DFT results

ordered Cd₀.₅Zn₀.₅Se₀.₅Te₀.₅ (112̄0) (space group R3m, rhombohedral), film 6.4 angstroms in thickness by HSE -> electron affinity 3.47 eV